DFT results

## Sr<sub>2</sub>CaMoO<sub>6</sub> (Fm-3m)
r2SCAN shifted to the HSE06 gap results
photon energy at which the direct absorption coefficient reaches 10 μm⁻¹: 4.02 eV
589 nm absorption coefficient due to k-conserving transitions: 0.00 per μm
maximum theoretical PV efficiency for a 0.5-micrometer-thick absorber (direct absorption only): 0.4 %

## Na<sub>6</sub>(SO<sub>4</sub>)<sub>2</sub>ClF (Fm-3m)
r2SCAN shifted to the HSE06 gap results
photon energy at which the direct absorption coefficient reaches 10 μm⁻¹: 8.65 eV
589 nm absorption coefficient due to k-conserving transitions: 0.00 per μm
maximum theoretical PV efficiency for a 0.5-micrometer-thick absorber (direct absorption only): 0.0 %